With r²SCAN, we obtain for the neutral yttrium vacancy (V<sub>Y</sub>) in trigonal YAgAl (P31m, no. 157) (54-atom cell) an electronic density of states near the Fermi level (within about 0.4 eV) of 0.540 states/eV per atom.
Calculations on Cu substituting for Ni in MgNiSi (P4/nmm) (1 in 8) with HSE yield an electronic density of states near the Fermi level (within about 0.4 eV) of 0.366 states/eV per atom.
With r²SCAN+SOC, we obtain for triclinic TiNb<sub>2</sub>As (P1, no. 1) an electronic density of states near the Fermi level (within about 0.4 eV) of 0.744 states/eV per atom.
Calculations on a zinc dopant on a magnesium site (Zn<sub>Mg</sub>) in rhombohedral Ca<sub>2</sub>Mg<sub>3</sub>Pd (R-3m, no. 166) (8.33% Zn) with HSE12 yield an electronic density of states near the Fermi level (within about 0.4 eV) of 0.428 states/eV per atom.